First-principles data

1. O8SnTi3 (100) (#65), against: GaAs: DFT-r2SCAN (remark: about 0.5 eV more on a face of like energy) semi-local DFT ionization potential (IP) 7.27 eV, E_vac − E_CBM (semilocal DFT) 5.09 eV
2. OPYZn (102) (#129): r2SCAN+rVV10 surface energy σ 1.0 J/m²
3. Cd3HgSe4 (#215): DFT-HSE06 E_form -0.6 eV atom⁻¹
4. Ca2PtN2 (I4/mmm), neutral N vacancy, N-rich: r2SCAN+rVV10 formation energy E_f 1.7 eV
5. Ge3KTe4 (#65): r2SCAN+rVV10 net spin moment 0.0 μB per atom
6. Ba3O6Sc2 (#139): r2SCAN+rVV10 average electron effective mass 1.10 m_e
7. CsInTe (Cmcm): r2SCAN+rVV10 net spin moment 0.0 μB per atom
8. Hf14NbO32Zr (#1): DFT-r2SCAN E_form -3.7 eV atom⁻¹
9. Mg3Se4Zn (010) (#31): r2SCAN+rVV10 surface energy σ 0.5 J/m²
10. HgK2O2 (#139): DFT-HSE06 computed minimum direct energy gap 3.69 eV
11. NbMnB3 (Cmcm), (010) surface, no spin: DFT-r2SCAN surface energy σ 2.7 J/m²
12. tetragonal CdCu2GeSe4: r2SCAN+rVV10 elongation of the equilibrium morphology 1, equilibrium morphology flatness 1.35, weighted surface energy of the Wulff shape 0.573 J/m², formation energy of a 5 nm nanoparticle -0.296 eV atom⁻¹, Wulff shape sphericity Ψ 0.94